* V3Al [Pm-3n], Ag substituting for Al, 25% Ag: WC D(E) averaged from about 0.4 eV below to about 0.4 eV above E_F 1.280 states/eV per atom, net magnetic moment of the simulation cell (spin only) 0.000 μB, maximum atom-resolved spin moment 0.000 μB
* Sc8Ta [#139]: rev-vdW-DF2 D(E) averaged from about 0.4 eV below to about 0.4 eV above E_F 1.567 states/eV per atom
* Cr3Au5 [#65], substitutional copper impurity at the chromium site (CuCr) (8-fold site), 8.33% Cu: DFT-r2SCAN (remark: not the ground state) D(E) averaged from about 0.4 eV below to about 0.4 eV above E_F 0.516 states/eV per atom, spin polarization near the Fermi level 38.99 %, net magnetic moment of the simulation cell (spin only) 47.67 μB, maximum atom-resolved spin moment 4.004 μB
* 1T-zirconium ditelluride [#164], substitutional lithium impurity at the zirconium site (LiZr), 1 in 9: DFT (LDA) D(E) averaged from about 0.4 eV below to about 0.4 eV above E_F 0.380 states/eV per atom
* Nb2AlC MAX phase [P63/mmc]: PBEsol+SOC D(E) averaged from about 0.4 eV below to about 0.4 eV above E_F 0.376 states/eV per atom
* ordered Ta0.25Nb0.75Au2 [#71]: DFT-HSE06 D(E) averaged from about 0.4 eV below to about 0.4 eV above E_F 0.235 states/eV per atom, mixing enthalpy with respect to P6/mmm NbAu2 and P6/mmm TaAu2 -2.866 meV per atom
* HfWZn4 [#216]: AM05 (remark: doubtful: the average over energy may be far from the value at the Fermi level itself, and can even change the other way) D(E) averaged from about 0.4 eV below to about 0.4 eV above E_F 0.643 states/eV per atom
* La2Zn3Ge [#25], substitutional mercury impurity at the zinc site (HgZn) (next to 2 Ge and 1 Zn), 1 in 12: DFT-HSE06 D(E) averaged from about 0.4 eV below to about 0.4 eV above E_F 0.617 states/eV per atom
* niobium digermanide (NbGe2) [#153], substitutional zinc impurity at the germanium site (ZnGe), 1 in 18: r²SCAN+rVV10 D(E) averaged from about 0.4 eV below to about 0.4 eV above E_F 0.316 states/eV per atom
* Ti3C2Si [P63/mmc], Al substituting for Ti (6-fold site), 1 in 24: HSE12s D(E) averaged from about 0.4 eV below to about 0.4 eV above E_F 0.248 states/eV per atom
* In4Ga2N3As3 [#156], substitutional magnesium impurity at the indium site (MgIn) (site 4 of 4), 1 in 16: vdW-DF3-opt2 D(E) averaged from about 0.4 eV below to about 0.4 eV above E_F 0.148 states/eV per atom
* WMo2C3 [#189]: TM D(E) averaged from about 0.4 eV below to about 0.4 eV above E_F 0.207 states/eV per atom